DFT results

[PBE] Nb₄Ni₅Ga₄ [P-43m]: density ρ = 7.94 g/cm³, cohesive energy of the solid = 5.11 eV atom⁻¹, total density of states (TDOS) at EF = 0.39 per eV per atom
[PBE] DyPdIn [P-62m]: density ρ = 9.62 g/cm³, decomposition energy (negative if stable) = -38 meV atom⁻¹, total density of states (TDOS) at EF = 0.85 per eV per atom
[r²SCAN] PmBi [F-43m], without spin polarization: density ρ = 6.32 g/cm³
[r2SCAN+rVV10] Lu₂I₃Cl₃ [R32]: density ρ = 3.83 g/cm³, decomposition energy (negative if stable) = 51 meV atom⁻¹, cohesive energy of the solid = 4.21 eV atom⁻¹
[r²SCAN] SrHfF₆ [Fm-3m]: density ρ = 3.66 g/cm³, cohesive energy of the solid = 5.81 eV atom⁻¹
[r²SCAN] KInTe₂ [I-4m2]: density ρ = 4.61 g/cm³, decomposition energy (negative if stable) = 54 meV atom⁻¹, cohesive energy of the solid = 2.79 eV atom⁻¹
[r²SCAN] Li2BeH4 [R-3]: density ρ = 0.47 g/cm³, cohesive energy of the solid = 2.63 eV atom⁻¹
[r²SCAN] CsLaNb₂O₇ [P4/mmm]: density ρ = 5.47 g/cm³, decomposition energy (negative if stable) = 11 meV atom⁻¹, cohesive energy of the solid = 6.48 eV atom⁻¹
[r2SCAN+U] Na₃CoF₆ [P2₁/c]: density ρ = 3.31 g/cm³, decomposition energy (negative if stable) = -31 meV atom⁻¹
[r²SCAN] CuAu [Imma]: density ρ = 14.88 g/cm³, decomposition energy (negative if stable) = -4 meV atom⁻¹, cohesive energy of the solid = 3.71 eV atom⁻¹, total density of states (TDOS) at EF = 0.28 per eV per atom; vs experiment: CuAu (tetra-auricupride, P4/mmm): density 15.03 g/cm³
[PBE+U] Ba₂CrOsO₆ [P6₃mc]: density ρ = 7.35 g/cm³
[r2SCAN+rVV10] BaAlSn [P-6m2]: density ρ = 4.88 g/cm³, cohesive energy of the solid = 3.73 eV atom⁻¹, total density of states (TDOS) at EF = 0.525 per eV per atom
[r2SCAN+rVV10] BaCd₂TlSb₃ [Imm2]: density ρ = 7.14 g/cm³, decomposition energy (negative if stable) = 23 meV atom⁻¹, cohesive energy of the solid = 2.70 eV atom⁻¹
[r2SCAN+U] BaV₂Cl₆ [P-31m]: density ρ = 3.04 g/cm³
[r2SCAN+rVV10] RbOH·3H₂O [Pc], without spin polarization: density ρ = 2.37 g/cm³, cohesive energy of the solid = 3.57 eV atom⁻¹
[r²SCAN] CaTlSn₂ [P4/mmm]: density ρ = 7.35 g/cm³, decomposition energy (negative if stable) = 73 meV atom⁻¹, cohesive energy of the solid = 3.01 eV atom⁻¹, total density of states (TDOS) at EF = 0.49 per eV per atom